{"formula": "rhombohedral Pt2Cu3", "sg": "R-3m", "case": "+2.4% biaxial strain parallel to (0001)", "xc": "vdW-DF-C09", "D(E) averaged from about 0.2 eV below to about 0.2 eV above EF [states/eV per atom]": 0.395, "strain energy per atom [meV/atom]": 17.71, "average in-plane stress (σxx + σyy)/2 (tensile > 0) [GPa]": 8.409}
{"formula": "monoclinic BeZnHg4TeSe5", "sg": "Cm", "xc": "r²SCAN", "formation energy [eV atom⁻¹]": -0.41}